Computed values

LDA (SIESTA, on a learned potential's structure, single-ζ) run on a Σ17(410) grain boundary in Cu with S for its roomy atom and its tight atom taken out finished: specific resistance = 0.7232 fΩ m²
PET-MAD (a learned potential) run on C hopping along C(for Si³⁺)-C(for O)-Si³⁺ at a Si(110)/SiO2 interface, model H (across 38: Si-O-Si 162°) finished: energy difference for the hop (final minus initial) = -0.568 eV, diffusion barrier = 0.703 eV
HSE06 + spin-orbit coupling run on substitutional Al on Si site 1 of plane 2, with 4 Si nearest neighbors, in sample 2 of an amorphous Ti0.33Si0.67 contact to Si finished: dopant segregation energy referenced to the bulk = -0.45 eV, change in n-type Schottky barrier height = 0.152 eV
PET-OMATPES (a learned potential) run on Σ3 twist (110) grain boundary in Co, second form, with B in hole 1 and S in hole 2 finished: grain boundary segregation energy per defect = -1.52 eV, GB energy = -0.683 J/m², grain-boundary free volume = 0.802 Å